At the r²SCAN on HSE06 geometries level, an interstitial H atom (H$_{i}$) in C (Fd$\bar{3}$m) (q = 0, S = 1/2, approximately D$_{3d}$ symmetry) shows a total net spin on carbon atoms of 0.89 electrons and a total net spin on hydrogen atoms of 0.11 electrons.

At the DD-PBE0 on HSE06 geometries level, a substitutional Mn impurity at the Si site (Mn$_{Si}$) in 4H-CSi (P6$_{3}$mc) (4H polytype, charge state +1, S = 1, at the hexagonal Si site, approximately C_3v symmetry) (remark: may be spin-contaminated) shows a total net spin on carbon atoms of -0.56 electrons, a total net spin on manganese atoms of 2.44 electrons and a total net spin on silicon atoms of 0.12 electrons.

According to PBEsol on HSE06 geometries, a complex of an interstitial H atom and a substitutional C impurity at the Si site (H$_{i}$–C$_{Si}$) in β-N$_{4}$Si$_{3}$ (charge state 0, total spin 1/2, point group approx. Cs) (remark: this charge is never the stable one) has a total net spin on carbon atoms of 0.54 electrons, a total net spin on hydrogen atoms of 0.02 electrons, a total net spin on nitrogen atoms of 0.31 electrons and a total net spin on silicon atoms of 0.13 electrons.

According to DD-PBE0 on HSE06 geometries, a complex of a substitutional N impurity at the O site and a substitutional C impurity at the Si site (N$_{O}$–C$_{Si}$) in α-quartz O$_{2}$Si (P3$_{2}$21) (defect charge 0, electron spin 1/2, point symmetry ~C1) has a total net spin on carbon atoms of -0.01 electrons, a total net spin on nitrogen atoms of 0.89 electrons, a total net spin on oxygen atoms of 0.11 electrons and a total net spin on silicon atoms of 0.01 electrons.

At the DD-PBE0 on HSE06 geometries level, C on Si's site next to Zn on Si's site in diamond cubic Si (Fd-3m) (charge 0, spin 1, about C3v symmetry) shows a total net spin on carbon atoms of 0.02 electrons, a total net spin on silicon atoms of 1.78 electrons and a total net spin on zinc atoms of 0.20 electrons.

According to DD-PBE0 on HSE06 geometries, an interstitial C atom (C$_{i}$) in baddeleyite (O$_{2}$Zr) (defect charge +3, electron spin 1/2, point symmetry ~C1) (remark: this charge is never the stable one) has a total net spin on carbon atoms of 0.58 electrons, a total net spin on oxygen atoms of 0.36 electrons and a total net spin on zirconium atoms of 0.05 electrons.